Calculated properties

## hydroxylated monoclinic HfO2(-111), with 2.3 terminal OH, 2.3 bridging OH and 2.3 H2O per nm², surface O atom (bonded to Hf, and to Si of the adsorbate; accepting an H bond from O; 0.3 Å below the adsorbate-free surface's top heavy atom) beside the adsorbed product of the step O-H* + SiH3(NiPr2) → O-SiH3* + HNiPr2, coverage 0.76 per nm²
r²SCAN on r²SCAN+rVV10 geometries results
remark: the product may have lower forms
Bader charge on O in the ground state: -1.51 e
Bader charge of O with the core hole (hole charge included): -0.88 e

## amorphous In-Zn oxide (In:Zn = 1:1), Zn atom (bonded to 5 O; 3.72 Å from the defect) at an O vacancy (charge +2; the missing O was bonded to 3 In and 1 Zn; nearest metals In at 2.0 Å, Zn at 2.2 Å, In at 2.4 Å, In at 2.5 Å and In at 3.5 Å)
DFT-r2SCAN results
remark: such values missed their lab check; a learned potential made the glass
⁶⁷Zn quadrupole coupling C_Q (eQV_zz/h): -28.4 MHz
ηQ: 0.64

## WN (space group Pm-3m, No. 221), Pd_N center
RPBE on r²SCAN geometries results
remark: not checked against measurements
heat of solution of palladium (references: bulk Pd, N2): 3.55 eV

## low-density a-InGaZnO4 (4.75 g/cm³) with interstitial H, 168-atom sample no. 5
r²SCAN + transition-state theory results
remark: a learned potential made the glass; the activation energy is too high, to judge by measurements
log10 D (cm²/s) at 100 °C, q = +1: -20.1
log10 D (cm²/s) at 200 °C, q = +1: -16.1
log10 D (cm²/s) at 300 °C, q = +1: -13.5
log10 D (cm²/s) at 400 °C, q = +1: -11.7

## reaction CH4* → CH3* + H* on Si-terminated tetragonal MoSi2(112) precovered with 6.5 CH3 per nm², 1.24 nm² cell
optB88-vdW//rev-vdW-DF2 results
remark: the same calculation in rev-vdW-DF2 missed its lab check on clean surfaces' barriers; the layer has a lower arrangement that the search missed; the surface itself rearranges; may include a further rebuilding of the surface
ETS − E(gas-phase reactant): 1.93 eV
transition-state energy relative to that on the clean surface, both referenced to the gas phase: 0.56 eV

## CH3N(ads) → CH2N(ads) + H(ads) on CoSi2(110) with mixed Co/Si termination
rev-vdW-DF2 results
remark: not checked against measurements
energy of reaction with all species adsorbed separately: 0.74 eV

## 2H-AlN, (Hf_Al–H_i) defect complex, charge 0
DFT-r2SCAN results
avg. Bader charge (3 N sites, 2.0 Å from defect center): -2.19 e
avg. Bader charge (2 Al sites, 2.3 Å from defect center): 2.41 e
avg. Bader charge (2 Al sites, 2.8 Å from defect center): 2.40 e
avg. Bader charge (3 N sites, 2.9 Å from defect center): -2.38 e
Bader partial charge q on one nitrogen atom lying 3.0 Å from the defect center: -2.25 e
Bader partial charge q on one aluminum atom lying 3.3 Å from the defect center: 2.40 e

## an N dangling bond (backed by two Si and one Ga) with added H near the interface of Si3N4 on the polar faces of Al0.25Ga0.75N, 1.1 Å into the amorphous Si3N4 from interface 1, the metal face, (0001), of Al0.25Ga0.75N against Si3N4
DFT-r2SCAN results
remark: one site in one model; this method missed its lab check
equilibrium N-H bond length, charge state 0: 1.033 Å
harmonic-approximation N-H stretch wavenumber ν̃ at q = 0: 3077 1/cm
anharmonic N-H stretch vibration wavenumber, q = 0: 2803 1/cm
harmonic N–deuterium stretch wavenumber, q = 0: 2249 1/cm
anharmonic N-D LVM wavenumber, q = 0: 2103 1/cm

## ordered Hf0.5Zr0.5O2 (space group Pc, No. 7), (La_Hf–N_O) defect complex, an ordered alloy, in its lowest form at each charge
DFT-HSE06 results
remark: the pair may not be bound; not checked against measurements
relaxation volume (charge state -2, electron reservoir at the VBM): 18.2 Å³
relaxation volume in charge state -2 with the Fermi level at the conduction band minimum: 14.8 Å³
formation energy shift per percent of tensile biaxial (001) strain, q = -2, at EF = EV: -312 meV/%
rate of change of formation energy with axial tensile strain, stress applied along [100] only, charge -2, electron chemical potential at the valence band maximum: -45 meV/%

## the aqueous conversion of [WO(C3H2O4)(OH)(H2O)2] (distorted octahedral, doublet, ligand bound by 2 carboxyl O) to [WO(C3H2O4)(OH)(H2O)] (trigonal bipyramidal, doublet, ligand bound by 2 carboxyl O), balanced by liquid water; ligand, in any protonation state: malonate
LC-ωPBE-D3(BJ)/SMD//B3LYP-D4 with no outer waters results
remark: not checked against measurements
standard free energy change ΔG° at 25 °C: 16.1 kJ mol⁻¹

## rhombohedral AlLaO3 (space group R-3c, No. 167), (Mg_Al–N_O) defect complex, charge +2, atom: Al with 4 O at 1.72 to 1.96 Å and 1 N at 1.84 Å, 1.8 Å from the defect
DFT-r2SCAN results
ground-state Bader charge of Al: 2.47 e
shift in the QTAIM atomic charge of Al from its value in the defect-free crystal: -0.05 e

## AlI3(ad) → AlI2(ad) + I(ad) on Al/Sc-terminated Al3Sc(111) precovered with 8.6 × 10¹⁴ Cl atoms/cm², 1.16 nm² cell
rev-vdW-DF2 results
remark: this method missed its lab check on clean surfaces' barriers; the saddle has no imaginary mode on a rigid slab; any barrier to entering the layer is left out
ETS − E(gas-phase reactant): 0.19 eV

## rutile TiO2, Co_Ti center, net spin 3 μB at charge +2 and 2 μB at charge +1
DD-r²SCAN results
remark: the same atoms are lower as another defect; one charge is never the lowest (negative U); depends on the cell's size
ΔQ (+2/+1): 3.66 amu^½ Å
maximum displacement of any atom between the q = +2 and q = +1 geometries: 0.22 Å

## rhombohedral TiBaO3 (space group R3m, No. 160), Cr_i center
DFT-HSE06 results
remark: a lower state may be missing; this method missed its lab check on levels
classical energy barrier to non-radiative electron capture by the defect in charge state +3: 0.59 eV

## monocation [HfCl3(H2O)4]⁺ in water solution, pentagonal bipyramidal, singlet
ωB97M-V/SMD//B3LYP-D4 with no outer waters results
Hf partial atomic charge (IAO): 1.42 e
average intrinsic atomic orbital (IAO) charge per Cl ligand: -0.46 e
mean q_IAO per H₂O ligand: 0.24 e
IAO charge on the most positive H: 0.454 e

## gaseous Zn(iBu), name: isobutylzinc
G0W0@ωB97X-D3(BJ)//ωB97X-D3(BJ) results
remark: not checked against measurements
vertical ionization energy from occupied level 1 (counted from the HOMO, degenerate levels as one): 7.0 eV
vertical ionization energy from occupied level 2 (counted from the HOMO, degenerate levels as one): 9.5 eV
vertical ionization energy from occupied level 3 (counted from the HOMO, degenerate levels as one): 10.5 eV
vertical ionization energy from occupied level 4 (counted from the HOMO, degenerate levels as one): 11.8 eV
vertical ionization energy from occupied level 5 (counted from the HOMO, degenerate levels as one): 12.3 eV
vertical ionization energy from occupied level 6 (counted from the HOMO, degenerate levels as one): 13.0 eV